Simulation summary

Crystal; Space group; Case; Theory; Computed bandgap [eV]
Hf2ZrTiO8; P-42m, #111; -; GW (G₀W₀@PBE); 5.29
FeGa3; P42/mnm; +3% biaxial strain in the (001) plane; PBE; 0.33